Calculations on MgZn5O6 (space group Cm) with DFT (PBE) yield a lattice constant a of 17.06 Å, a lattice parameter b of 3.294 Å and a length of lattice vector c of 5.281 Å.
With PBE+D3(BJ), we obtain for Se on the Cl site in ZrPCl (space group P3m1) (under +2.4% of biaxial strain in the (0001) plane, 1 in 9) a lattice constant a of 3.744 Å, a length of lattice vector c of 5.788 Å, a mean dopant–neighbour distance over the 3 closest atoms of 2.729 Å and a relative variation of the volume per atom of -1.351 %.
With DFT (PBE), we obtain for Sb3V3N8 (space group R3) a lattice constant a of 9.965 Å and a length of lattice vector c of 7.378 Å.
Calculations on Si7C (space group Amm2) with r2SCAN meta-GGA yield a lattice constant a of 3.646 Å, a lattice parameter b of 7.355 Å and a length of lattice vector c of 10.39 Å.